{"formula": "a bilayer of ZrSSe (Se-Zr-S from the bottom) on SnS2 in AbC AcB stacking", "case": "sites lettered from the bottom, anions in capitals, strained to a common lattice", "xc": "HSE06 on r2SCAN+rVV10 geometries", "remark": "not checked against measurements", "calculated bandgap energy [eV]": 1.25}
{"formula": "ZnO", "sg": "P63mc", "case": "wurtzite structure, under a constant hydrostatic tension of 2 GPa, in tension along [2-1-10], other stresses relaxed, stress and strain counted from the hydrostatic state", "xc": "r²SCAN", "transverse strain along [0001] at 15% tensile strain [%]": -5.1, "transverse strain along [0001] at 17.5% tensile strain [%]": -6.5, "transverse strain along [0001] at 18.2% tensile strain [%]": -6.8, "transverse strain along [0001] at 20% tensile strain [%]": -9.3}
{"formula": "α-alumina", "sg": "R-3c, No. 167", "case": "Hf dopant on an Al site paired with a Mg dopant on an Al site, charge +1, spin 1/2, about C1 symmetry, nucleus: Al with 6 O at 1.85 to 1.95 Å, 3.28 Å from the atom with the most spin", "xc": "HSE", "remark": "the sign means little, as η is near 1", "²⁷Al quadrupolar coupling constant [MHz]": 1.99, "EFG asymmetry parameter η": 0.94}
{"formula": "interstitial C atom close to the interface between Al2O3 and 4H-SiC(0001)", "case": "depth 4.4 Å in a-Al2O3 from interface 2 with the C face (000-1) of 4H-SiC, bonding 1Al+2O (charge +2) and 3Al+1O (charge -2)", "xc": "TASK", "remark": "one site in one model; a metastable level in HSE06; includes a wider rearrangement of the stack; not converged with the cell's size; the same calculation in HSE06 missed its lab check", "Et − Ev (+2/+1), 4H-SiC [eV]": 1.72, "Et − Ev (+1/0), 4H-SiC [eV]": 0.37}
{"formula": "interstitial H at the Σ3 (111)[1-10] symmetric tilt grain boundary in diamond-cubic Si", "case": "charge -1e, solute coverage 1/1.16 nm⁻²", "xc": "GGA-PBEsol", "remark": "not checked against measurements; no finite-size charge correction", "minimum segregation energy over all sites, relative to an interstitial site in bulk Si (negative if bound) [eV]": -0.15}
{"formula": "Cl/Au(111) with 4.6 Cl atoms nm⁻² adsorbed on the originally clean surface", "case": "0.87 nm^2 surface supercell", "xc": "r2SCAN+rVV10", "remark": "from a provisional projection", "average Cl-Au ICOHP for added Cl at an fcc hollow site bonded to 3 Au [eV]": -0.93, "Cl–Au bond order ⟨ICOBI⟩ for added Cl with 3-fold Au coordination in an fcc hollow": 0.16}
{"formula": "gallium nitride", "case": "Mn dopant on a Ga site paired with a Ga-site vacancy, charge -2, spin 3/2, about Cs symmetry, nucleus: Ga with 4 N at 1.94 to 1.96 Å, 3.18 Å from the atom with the most spin", "xc": "PBEsol on HSE06 geometries", "remark": "may be spin-contaminated", "⁶⁹Ga quadrupolar coupling constant CQ [MHz]": 5.16, "Voronoi atomic spin population ρ [electrons]": 0.005}
{"formula": "silicon nitride Si-N scission by OH⁻ with N(CH3)4⁺ (aqueous, cluster model Si(NHSiH3)2(NH2)-NHSiH3)", "case": "with 3 extra water molecules treated explicitly, 1 mol L⁻¹ preassembled etchant, via an associative pathway", "xc": "ωB97M-V/SMD//B3LYP-D4", "remark": "this method missed its lab check", "Gibbs free energy of the reactant complex relative to the separated reactants at 25 °C [kJ/mol]": 24.1, "Gibbs free energy of the first transition state (Si-O bond formation) relative to the separated reactants at 25 °C [kJ/mol]": 45.0, "G(first intermediate, adduct) − G(separated reactants) at 25 °C [kJ/mol]": 22.5, "Gibbs free energy change from the isolated reactants to the second transition state (hydrogen transfer) at 25 °C [kJ/mol]": 41.8, "second-intermediate free energy referenced to the free reactants (adduct, 25 °C) [kJ/mol]": 40.0, "Gibbs free energy of the product complex relative to the separated reactants at 25 °C [kJ/mol]": -33.2}
{"formula": "titanium nitride", "sg": "Fm-3m, No. 225", "case": "Sb dopant on a N site, chemical potentials bounded by the elemental phases or spontaneous vacancy formation, competing compounds not considered", "xc": "RPBE on r2SCAN geometries", "remark": "not checked against measurements", "Sb impurity formation energy in the Ti-rich limit, referenced to bulk Sb [eV]": 7.94, "Sb impurity formation energy in the N-rich limit, referenced to bulk Sb [eV]": 9.70}
{"formula": "ordered Hf0.5Zr0.5O2", "sg": "Pc, No. 7", "case": "La dopant on a Zr site paired with a W dopant on a Hf site, polar orthorhombic phase, Hf and Zr in alternate (001) planes, charge -2, spin 3/2, about C1 symmetry, nucleus: Zr with 7 O at 2.05 to 2.25 Å, 3.38 Å from the atom with the most spin", "xc": "DD-PBE0 on HSE06 geometries", "remark": "hardly checked against measurements for such a metal; the isotropic part lacks core polarization", "⁹¹Zr dipolar hyperfine term T (A∥ = a_iso + 2T) [MHz]": 0.27}
{"formula": "Co occupying Al sites at the coincidence-lattice interface of RuAl(110) against Ta-terminated TaN(0001) (WC structure)", "case": "one solute per 1.51 nm² of interface, lattice-matched at 6:10 surface cells with a 24.7° twist, mismatch strain of 1.6% and -0.5% taken up by TaN", "xc": "GGA-PBEsol", "remark": "the same calculation in r2SCAN missed its lab check; an idealized interface, with no sites tried inside the TaN; the conductor would break within itself first", "Δ(2γ_int) per solute atom in the Rice-Wang model, solute on the RuAl fracture surface (negative = embrittling) [eV]": 0.51}
{"formula": "Li+Si co-substituted GaN in the zinc blende structure (cation site fractions: Li 4.17%, Si 8.33%)", "case": "relaxed lattice parameters and positions (zero stress), one Ga42Si4Li2N48 SQS, no configurational averaging", "xc": "DFT-LDA", "remark": "not checked against measurements", "lattice constant a [Å]": 4.431}